{"compound": "Cu2BaO3", "space_group": "Cmmm, No. 65", "method": "DFT-PBEsol", "volume [Å³/atom]": 15}
{"compound": "FePtNi", "space_group": "I4mm", "method": "DFT-PBEsol", "volume [Å³/atom]": 12}
{"compound": "Mo4Ti3Ta", "space_group": "Pmmm, No. 47", "method": "DFT-PBEsol", "volume [Å³/atom]": 16}
{"compound": "GaInSbAs", "space_group": "Cc, No. 9", "method": "BEEF-vdW", "volume [Å³/atom]": 30}
{"compound": "Fe5Hf", "space_group": "F-43m, No. 216", "system": "+3.6% uniaxial strain along [110]", "method": "DFT-r2SCAN", "volume [Å³/atom]": 14}
{"compound": "Al2GaNP2", "space_group": "P3m1, No. 156", "method": "DFT-HSE06", "volume [Å³/atom]": 17}
{"compound": "CdMgK2As2", "space_group": "P-4m2, No. 115", "method": "PET-OMAD-S (machine-learned potential)", "volume [Å³/atom]": 26}
{"compound": "Al4CuIr2", "space_group": "R-3m, No. 166", "method": "PET-OMAD-S (machine-learned potential)", "volume [Å³/atom]": 15}